DFT results

According to MACE-MPA-0 (machine-learned potential), neutral Vac_Al (site 3 of 4) in Al4In2AsSb5 (space group P1, No. 1) (24-atom supercell, elemental reference states) has an E_form of 1.60 eV.

At the DFT-PBEsol level, neutral Li_i in Ba2SrNBi (space group P4/mmm, No. 123) (30-atom supercell, elemental reference states) (remark: doubtful) shows an E_form of 0.70 eV.